{"formula": "the reaction Mo(NH)I3* → MoI3* + NH* on Mo/N-terminated β-Mo2N(001)", "xc": "rev-vdW-DF2", "remark": "this method puts whole depositions too far uphill; the program warned about an electronic state", "energy of reaction with all species adsorbed separately [eV]": 0.39}